At the r2SCAN, of the electrons alone, at long wavelengths level, Sc2GeO5 in Amm2, No. 38 shows a birefringence of 0.027 and a refractive index of 1.993. At the r2SCAN, of the electrons alone, at long wavelengths level, BaSrLuBiO6 in Pc, No. 7 shows a birefringence of 0.011 and a refractive index of 2.124. According to HSE06, of the electrons alone, at long wavelengths, Na5InO4 in Pmmn, No. 59 has a birefringence of 0.037 and a refractive index of 1.646. According to HSE06, on the structure from r2SCAN+U, of the electrons alone, at long wavelengths, Mg2VO3 in P-3m1, No. 164 has a birefringence of 0.127 and a refractive index of 1.931. According to r2SCAN, of the electrons alone, at long wavelengths, Mg2CdZn2Te5 in I-4m2 has a birefringence of 0.039 and a refractive index of 2.544. At the r2SCAN, of the electrons alone, at long wavelengths level, Y2ZrO5 in Cmcm, No. 63 shows a birefringence of 0.048 and a refractive index of 1.908. According to HSE06, on the structure from r2SCAN+U, of the electrons alone, at long wavelengths, Li2Al2CrSbO8 in Cm has a birefringence of 0.041 and a refractive index of 1.858. At the r2SCAN, of the electrons alone, at long wavelengths level, CaAl2O4 in P21/m, No. 11 shows a birefringence of 0.021 and a refractive index of 1.756. In the lab, CaAl2O4 (P21/c) shows a size of the birefringence of 0.02 (single crystal, at 589 nm) and a refractive index of 1.643 (at 589 nm).